Simulation summary

compound & symmetry & system & method & ionization potential [eV] \\
\hline
TiSiO4 & Cmmm & (100) surface, 9.4 Å film & PBEsol & 7.52 \\
β-potassium bismuth sulfide(112̄0) slab & - & d_slab = 4.2 Å & PBE & 4.55 \\
LiAlO2 & P41212 & (001) surface, 7.8 Å film & PW91 & 6.39 \\
In₃AsSb₂(112̄0) slab & P3m1, no. 156 & d_slab = 4.5 Å & LDA & 5.02 \\